a freestanding (211)-oriented antipolar Pbca ZrO2 thin film with a thickness of 5 cation layers (clean surfaces, biaxial strain ε = +1.5%, indices of the 10.1 × 5.3 × 5.1 Å bulk cell) was studied in r2SCAN on r2SCAN+rVV10 geometries (remark: not checked against measurements; it may have no barrier to the lower form; only metastable), where its surface energy per unit area (mean of both faces, relative to the equally strained crystal) equals 1.31 J m-2, its energy difference ΔE relative to the undeformed monoclinic (P21/c) bulk crystal equals 435.0 meV per cation and its unsigned vacuum potential jump ΔV_vac between opposite faces equals 0.00 eV.